HSE06 on r2SCAN geometries gives an O atom (bonded to 4 In; 2.94 Å from the defect) at an O vacancy (charge 0; the missing O was bonded to 4 In; nearest metals In at 1.7 Å, In at 2.0 Å, In at 2.5 Å, In at 2.9 Å and Zn at 3.7 Å) in amorphous In-Ga-Zn-O (In:Ga:Zn = 10:1:1) (remark: such values missed their lab check; a learned potential made the glass) a nuclear quadrupole coupling constant C_Q of ¹⁷O of -2.24 MHz.

LAK on r2SCAN geometries gives an O atom (bonded to 2 Ga and 1 Zn; 1.80 Å from the defect) at an O vacancy (charge +2; the missing O was bonded to 2 Ga and 2 Zn; nearest metals Ga at 1.7 Å, Zn at 2.1 Å, Ga at 2.5 Å, Zn at 2.7 Å and Ga at 3.1 Å) in amorphous InGaZnO4 with a low mass density of 4.75 g cm⁻³ (remark: such values missed their lab check; a learned potential made the glass; includes a lasting rearrangement of the glass) a nuclear quadrupole coupling constant C_Q of ¹⁷O of 4.32 MHz.

LAK on r2SCAN geometries gives an O atom (bonded to 4 Zn at 1.86 to 2.06 Å) in a-In-Zn-O (cation ratio In:Zn = 1:5) (quenched, defect-free, sample ID 5) (remark: such values missed their lab check; a learned potential made the glass; the sign means little, as η is near 1) a nuclear quadrupole coupling constant C_Q of ¹⁷O of 1.74 MHz.

LAK on r2SCAN geometries gives an O atom (bonded to 1 In, 2 Ga and 1 Zn; 3.33 Å from the defect) at interstitial H (charge +1; as a hydroxyl; nearest metals Ga at 2.4 Å, Zn at 2.5 Å, Ga at 2.8 Å, Zn at 2.9 Å and Ga at 3.1 Å) in amorphous In-Ga-Zn-O (In:Ga:Zn = 3:2:1) (remark: such values missed their lab check; a learned potential made the glass) a nuclear quadrupole coupling constant C_Q of ¹⁷O of -2.13 MHz.

r2SCAN predicts that an O atom (bonded to 1 In and 2 Ga; to 2 In and 2 Ga without the defect; 3.73 Å from the defect) at an O vacancy holding one H (charge -1; as H on metal; the missing O was bonded to 1 In and 2 Ga; nearest metals In at 1.9 Å, Ga at 2.0 Å, Ga at 2.8 Å, Ga at 3.5 Å and Ga at 3.6 Å) in a-In-Ga-O (cation ratio In:Ga = 1:5) (remark: such values missed their lab check; a learned potential made the glass; it may ionize in a larger cell; metals trap two of the electrons, and in HSE06 such forms are almost never as stable as charge +1; the sign means little, as η is near 1) has a nuclear quadrupole coupling constant C_Q of ¹⁷O of 3.83 MHz and a quadrupolar asymmetry parameter ηQ of 0.94.

HSE06 on r2SCAN geometries gives an O atom (bonded to 2 In and 2 Zn; 3.35 Å from the defect) at interstitial H (charge +1; as a hydroxyl; nearest metals Zn at 2.4 Å, Zn at 2.6 Å, Ga at 2.6 Å, In at 2.8 Å and Ga at 2.8 Å) in amorphous In-Ga-Zn-O (In:Ga:Zn = 1:1:2) (remark: such values missed their lab check; a learned potential made the glass) a nuclear quadrupole coupling constant C_Q of ¹⁷O of 2.24 MHz.

r2SCAN gives an O atom (bonded to 3 In and 1 Zn; 2.69 Å from the defect) at an O vacancy holding one H (charge +1; as H on metal; the missing O was bonded to 2 In and 2 Zn; nearest metals Zn at 1.8 Å, Zn at 2.0 Å, In at 2.1 Å, In at 3.0 Å and In at 3.7 Å) in a-In-Zn-O (cation ratio In:Zn = 2:1) (remark: such values missed their lab check; a learned potential made the glass; includes a lasting rearrangement of the glass) a nuclear quadrupole coupling constant C_Q of ¹⁷O of -1.64 MHz and a quadrupolar asymmetry parameter ηQ of 0.21.

LAK on r2SCAN geometries gives an O atom (bonded to 2 Ga and 2 Zn; 3.88 Å from the defect) at an O vacancy with one H 2.4 Å away (charge -1; as H on metal; the missing O was bonded to 1 Ga and 2 Zn; the metals nearest to the vacant site are Ga at 1.4 Å, Zn at 1.6 Å, Zn at 1.7 Å, Ga at 3.3 Å and Ga at 3.4 Å) in amorphous Ga-Zn oxide (Ga:Zn = 1:1) (remark: such values missed their lab check; a learned potential made the glass; metals trap two of the electrons; the sign means little, as η is near 1) a nuclear quadrupole coupling constant C_Q of ¹⁷O of 2.48 MHz.

r2SCAN predicts that an O atom (bonded to 3 Ga; 2.73 Å from the defect) at interstitial H (charge -1; as a hydroxyl; nearest metals Ga at 2.5 Å, Ga at 2.6 Å, Ga at 3.1 Å, Ga at 3.1 Å and Ga at 3.2 Å) in amorphous Ga2O3 (remark: such values missed their lab check; a learned potential made the glass; metals trap two of the electrons; includes a lasting rearrangement of the glass; the sign means little, as η is near 1) has a nuclear quadrupole coupling constant C_Q of ¹⁷O of 4.80 MHz and a quadrupolar asymmetry parameter ηQ of 0.90.

LAK on r2SCAN geometries gives an O atom (bonded to 4 In; 2.82 Å from the defect) at an O vacancy holding one H (charge +1; as H on metal; the missing O was bonded to 3 In; nearest metals In at 2.0 Å, In at 2.3 Å, In at 2.3 Å, Zn at 3.0 Å and In at 3.4 Å) in a-In-Zn-O (cation ratio In:Zn = 5:1) (remark: such values missed their lab check; a learned potential made the glass) a nuclear quadrupole coupling constant C_Q of ¹⁷O of 1.78 MHz.

r2SCAN predicts that an O atom (bonded to 3 In and 1 Zn; 3.17 Å from the defect) at interstitial H (charge -1; as a hydroxyl; nearest metals Zn at 2.3 Å, In at 2.4 Å, In at 2.5 Å, In at 3.0 Å and In at 3.2 Å) in amorphous In-Ga-Zn-O (In:Ga:Zn = 3:1:1) (remark: such values missed their lab check; a learned potential made the glass; it may ionize in a larger cell; metals trap two of the electrons, and in HSE06 such forms are almost never as stable as charge +1; the sign means little, as η is near 1) has a nuclear quadrupole coupling constant C_Q of ¹⁷O of -2.12 MHz and a quadrupolar asymmetry parameter ηQ of 0.91.

LAK on r2SCAN geometries predicts that an O atom (bonded to 4 In; 3.89 Å from the defect) at an O vacancy holding two H (charge 0; as two H on metals; the missing O was bonded to 2 In and 2 Ga; nearest metals Ga at 1.8 Å, In at 2.3 Å, Ga at 2.5 Å, In at 2.6 Å and Ga at 3.5 Å) in a-In-Ga-O (cation ratio In:Ga = 3:1) (remark: such values missed their lab check; a learned potential made the glass) has a nuclear quadrupole coupling constant C_Q of ¹⁷O of -1.74 MHz.

r2SCAN gives an O atom (bonded to 1 In, 1 Ga and 2 Zn; 2.81 Å from the defect) at an O vacancy holding one H (charge +1; as H on metal; the missing O was bonded to 1 Ga and 2 Zn; nearest metals Ga at 1.8 Å, Zn at 2.1 Å, Zn at 2.8 Å, Zn at 3.2 Å and Zn at 3.3 Å) in amorphous In-Ga-Zn oxide (In:Ga:Zn = 1:1:4) (remark: such values missed their lab check; a learned potential made the glass) a nuclear quadrupole coupling constant C_Q of ¹⁷O of 3.07 MHz and a quadrupolar asymmetry parameter ηQ of 0.70.

r2SCAN with semicore states predicts that an O atom (bonded to 1 In and 3 Zn at 1.98 to 2.14 Å) in amorphous In-Ga-Zn-O (In:Ga:Zn = 1:3:6) (quenched, defect-free, sample ID 5) (remark: such values missed their lab check; a learned potential made the glass) has a nuclear quadrupole coupling constant C_Q of ¹⁷O of -3.53 MHz.

r2SCAN predicts that an O atom (bonded to 1 In and 2 Ga; 2.80 Å from the defect) at interstitial H (charge +1; as a hydroxyl; nearest metals Ga at 2.3 Å, In at 2.5 Å, Ga at 2.8 Å, In at 2.9 Å and Zn at 3.0 Å) in amorphous In-Ga-Zn-O (In:Ga:Zn = 5:1:3) (remark: such values missed their lab check; a learned potential made the glass; includes a lasting rearrangement of the glass) has a nuclear quadrupole coupling constant C_Q of ¹⁷O of 4.33 MHz and a quadrupolar asymmetry parameter ηQ of 0.18.

LAK on r2SCAN geometries predicts that an O atom (bonded to 1 Ga and 3 Zn at 1.82 to 2.12 Å) in a-Ga-Zn-O (cation ratio Ga:Zn = 1:5) (quenched, defect-free, sample ID 5) (remark: such values missed their lab check; a learned potential made the glass) has a nuclear quadrupole coupling constant C_Q of ¹⁷O of -3.47 MHz.